Simulation summary

| Crystal | System | Theory | Remark | Nuclear quadrupole coupling constant C_Q of ⁶⁷Zn [MHz] |
|---|---|---|---|---|
| a-GaZnO (Ga:Zn = 1:2) | Zn atom (bonded to 4 O; to 5 O without the defect; 2.26 Å from the defect) at an O vacancy holding two H (charge +2; as one H on metal and a hydroxyl; the missing O was bonded to 1 Ga and 3 Zn; nearest metals Ga at 1.7 Å, Zn at 2.3 Å, Zn at 2.8 Å, Zn at 3.0 Å and Zn at 3.4 Å) | HSE06 on r2SCAN geometries | such values missed their lab check; a learned potential made the glass | -29.3 |